Calculated properties

| Compound | Case | Functional | Remark | Initial-state O 1s core-level binding energy shift relative to the O average in the defect-free film [eV] | Initial-state contribution to the O 1s binding energy shift, referenced to the same atom with no defect present [eV] |
|---|---|---|---|---|---|
| amorphous In-Zn oxide (In:Zn = 5:1) | O atom (bonded to 3 In; 2.83 Å from the defect) at interstitial H (charge -1; as a hydroxyl; nearest metals Zn at 2.5 Å, Zn at 2.7 Å, In at 2.8 Å, In at 2.8 Å and In at 2.9 Å) | r2SCAN | not checked against measurements; a learned potential made the glass; it may ionize in a larger cell; metals trap two of the electrons, and in HSE06 such forms are almost never as stable as charge +1; without the cell's charged background, about 0.2 eV higher per unit of positive charge; with the core hole its sign may differ | 0.20 | -0.08 |
| amorphous InGaO_x (In/Ga = 1/5) | O atom (bonded to 1 In and 3 Ga; 3.06 Å from the defect) at interstitial H (charge -1; as a hydroxyl; nearest metals In at 2.5 Å, Ga at 2.6 Å, Ga at 2.6 Å, In at 3.0 Å and Ga at 3.2 Å) | r2SCAN | not checked against measurements; a learned potential made the glass; metals trap two of the electrons, and in HSE06 such forms are almost never as stable as charge +1; without the cell's charged background, about 0.2 eV higher per unit of positive charge; with the core hole its sign may differ | 0.66 | -0.14 |
| a-In–Ga–Zn–O with cation ratio In:Ga:Zn = 2:3:1 | O atom (bonded to 2 Ga and 1 Zn; 2.82 Å from the defect) at an O vacancy (charge 0; the missing O was bonded to 1 In and 2 Ga; nearest metals Ga at 1.6 Å, In at 1.7 Å, Ga at 2.8 Å, Ga at 3.2 Å and Ga at 3.6 Å) | r2SCAN | not checked against measurements; a learned potential made the glass; includes a lasting rearrangement of the glass; with the core hole its sign may differ | 0.20 | -0.10 |
| a-In–Ga–Zn–O with cation ratio In:Ga:Zn = 3:1:1 | O atom (bonded to 3 In and 1 Zn; 2.66 Å from the defect) at an O vacancy holding one H (charge +1; as H on metal; the missing O was bonded to 3 In and 1 Zn; nearest metals In at 2.1 Å, In at 2.2 Å, Zn at 2.6 Å, In at 2.7 Å and Zn at 2.9 Å) | r2SCAN | not checked against measurements; a learned potential made the glass; without the cell's charged background, about 0.2 eV higher per unit of positive charge; with the core hole its sign may differ | 0.46 | -0.07 |